formula, symmetry, case, method, result
TaCo, Cmcm, -, vdW-DF2, density of states within about 0.4 eV of the Fermi energy 1.125 states/eV per atom
GeNiPd, #129, "iron replacing nickel, 25% Fe", r2SCAN+rVV10, density of states within about 0.4 eV of the Fermi energy 0.333 states/eV per atom; spin polarization ratio near the Fermi energy -43.63 %; M_tot per cell 1.839 μB; largest atomic spin magnetic moment 2.194 μB
CMoN4Nb4, #156, "neutral nitrogen on the carbon site, 40-atom cell", r²SCAN, density of states within about 0.4 eV of the Fermi energy 0.137 states/eV per atom
C7Hf2Nb2Ti3, #166, "zirconium replacing hafnium, 25% Zr", GGA-PBEsol, density of states within about 0.4 eV of the Fermi energy 0.227 states/eV per atom
Ti, #191, "nickel substitutional (14-fold site), 1 in 36", HSE, density of states within about 0.4 eV of the Fermi energy 0.639 states/eV per atom
LaPt4Zn, #216, "neutral missing lanthanum atom, 24-atom cell", r2SCAN+SOC, density of states within about 0.4 eV of the Fermi energy 0.611 states/eV per atom
Ni6SiSb, P4/mmm, "Sn substituting for Si, 1 in 4", GGA-PBEsol, density of states within about 0.4 eV of the Fermi energy 0.635 states/eV per atom
AuCu, Pmma, "Pd substituting for Au, 1 in 16", GGA-PBEsol, density of states within about 0.4 eV of the Fermi energy 0.284 states/eV per atom
Zr6IrSn2, P-62m, "Sb substituting for Sn, 1 in 6", MVS, density of states within about 0.4 eV of the Fermi energy 0.825 states/eV per atom
Sc9ZrIn2, P4/mmm, "Y substituting for Sc (site 1 of 4), 1 in 18", HSE, density of states within about 0.4 eV of the Fermi energy 0.976 states/eV per atom
B2Ca3Pt6Si, #12, "neutral missing calcium atom (20-fold site), 36-atom cell", GGA-PBEsol, density of states within about 0.4 eV of the Fermi energy 0.314 states/eV per atom
O6RuSr2Zn, #87, -, r²SCAN, density of states within about 0.4 eV of the Fermi energy 0.324 states/eV per atom; spin polarization ratio near the Fermi energy 96.40 %; largest atomic spin magnetic moment 1.208 μB